tetragonal AuNbPtTa in P4mm, No. 99; r2SCAN meta-GGA; Fermi-level density of states g(EF) in the presence of SOC 0.90 per eV per atom
orthorhombic AuCuMgRh in Pmmm, No. 47; r2SCAN meta-GGA; Fermi-level density of states g(EF) in the presence of SOC 0.60 per eV per atom
hexagonal C2MgSc4Te in P-6m2, No. 187; r2SCAN meta-GGA; Fermi-level density of states g(EF) in the presence of SOC 0.31 per eV per atom
monoclinic Ag6SnZn5 in P2/m, No. 10; r2SCAN meta-GGA; Fermi-level density of states g(EF) in the presence of SOC 0.24 per eV per atom